Simulation summary

Crystal	Space group	Method	Mixing energy relative to FeSi4 and MnSi4 in the I4/mmm structure [meV/atom]	VRH Poisson's ratio	Longitudinal acoustic velocity (polycrystalline average) [km/s]	Polycrystalline transverse sound velocity [km/s]	Debye temperature ΘD from the average sound velocity [K]
MnFeSi8	Cmmm	GGA-PBEsol	1.728	0.272	8.074	4.518	619.5